First-principles data

Formula  Space group  System  Functional  Longest Ca–neighbour distance in the first coordination sphere [Å]  (100) out-of-plane strain [%]
Ca2CuO3  Immm, #71  -2% biaxial strain in the (100) plane  DFT (r2SCAN)  2.480  1.025